DFT results

crystal & symmetry & case & theory & theoretical band gap Eg [eV] \\
\hline
Mg3Zn3S4Se2 & R3 & (1,1) superlattice & PBE0@PBE & 3.97 \\